DFT results

According to DFT (PBEsol), F interstitial at the 1/2⟨111⟩ 71° mixed dislocation in cubic tantalum metal [Im3̄m, cubic] (b = 1/2⟨111⟩, line direction ⟨111⟩, slip plane (110), defect spacing of 8.5 Å along the line) has a distance from F to its nearest atom (at the core) of 2.14 Å, a Löwdin charge of F (at the core) of -0.34 e, a distance of its best site from the core's centre of 2.0 Å and an excess Voronoi volume of its best site in the clean core of 6.5 %.